crystal & symmetry & system & method & remark & E$_{vac}$ − E$_{CBM}$ [eV] \\
\hline
Sc2Ag2SnS6 & C2/m & (010) surface, 5.6 Å film & HSEsol & - & 3.7 \\
Ca2MnBr6 & - & Te substituting for Br (next to 2 Ca and 1 Mn) in a sheet, 1 in 18 & PBEsol & doubtful & 5.3 \\
Ta2W2S7Se & Cm & sheet, 1 layer & MS1 & doubtful & 5.7 \\
MoWS$_{3}$Te & No. 8 & 2D sheet, 2 layers & r2SCAN+D3(BJ) & doubtful & 5.5 \\
Ti$_{2}$NiO$_{5}$ & No. 63 & (001) face, 4.9 Å film & HISS & - & 2.1 \\
SnHgSe & No. 156 & (11$\bar{2}$0) face, 10.3 Å film & PBEsol & - & 4.1 \\
K2AgVS4 & Fddd & (010) surface, 6.4 Å film & r²SCAN & - & 3.4 \\
VCa$_{3}$N$_{3}$ & No. 63 & (001) face, 5.0 Å film & r²SCAN & - & 1.9 \\